{"formula": "HfTi2N3", "sg": "P-1", "case": "neutral hafnium on the titanium site (HfTi) (site 2 of 2), relative to the pure elements, supercell of 24 atoms", "xc": "DFT (r2SCAN)", "formation energy [eV]": 0.25}